Simulation summary

formula, space group, case, functional, remark, result
Ba2Ca2Cd2AsPBi2, Cm, -, r2SCAN, -, volume 31 Å³ per atom
Ba4ZrTaRu2O12, R-3m, +1% biaxial strain in the (0001) plane, MACE-MPA-0 (machine-learned potential), -, "energy relative to the unstrained cell 1.828 meV/atom; mean in-plane stress, positive in tension 1.955 GPa"
KZnN3O6, R3, -, PBEsol, doubtful, mean electron effective mass 4.04 electron masses
V2Mo2SeTe7, P3m1, -, r²SCAN+rVV10, doubtful: it includes the strain energy of another functional's geometry, formation energy -0.4 eV per atom
intermetallic Mn3FeCo2Ni6, Pmm2, +1% biaxial strain in the (001) plane, r2SCAN, doubtful: it relaxed to a cell whose proportions differ from the given one's by over 8%, net magnetic moment 1.8 μB per atom
V6TeSe, P-3, -, PBEsol, -, volume 13 Å³ per atom
WTa3S8, P-6m2, -, HSE06, doubtful: it includes the strain energy of another functional's geometry, formation energy -1.1 eV per atom
PbMn4Se2Te3, I-4m2, -, r2SCAN, -, volume 32 Å³ per atom